- wurtzite aluminum phosphide, (112̄0) facet, thickness t = 9.6 Å: AM05 surface energy per unit area 0.86 J/m2